Computed values

r²SCAN gives the neutral O interstitial in MnCoPd₆ (P4/mmm) (32 atoms per supercell) (remark: doubtful) a net spin magnetic moment per cell of 32.36 μB.

r²SCAN gives Fe incorporated on the Ni sublattice in PdNiZn₅ (P4/mmm) (substitution level 1/4) (remark: doubtful) a net spin magnetic moment per cell of 2.361 μB.